With r2SCAN+rVV10, we obtain for the reaction O-H* + BuCHCH2 → O-(BuCHCH2·H)* (BuCHCH2 = 1-hexene) on amorphous SiO2 surface with an OH density of 4.1 nm⁻² (lateral cell area: 1.45 nm²) (remark: this method missed its lab check on barriers; a higher saddle may lie on the way; an unconfirmed saddle; one patch of a glass that a learned potential made; the slab has a lower form) an activation barrier relative to the adsorbed state of 1.53 eV and an apparent barrier (transition state vs. separated reactants) of 0.73 eV. Calculations on the reaction AsHC(CH3)3* → AsH* + H* + CH2C(CH3)2(g) (β-hydride elimination; the group's β H atom goes to a surface Si atom that is two bonds from its site) at the two atoms of one dimer (Si-AsHC(CH3)3 and Si-H) on otherwise bare Si(001)-(2×1) (2.36 nm² slab cell) with rev-vdW-DF2//r2SCAN+rVV10 (remark: not checked against measurements; a bare dimer is flat rather than buckled in some state) yield an activation energy of 1.63 eV and a reverse reaction barrier relative to the adsorbed product state of 0.64 eV.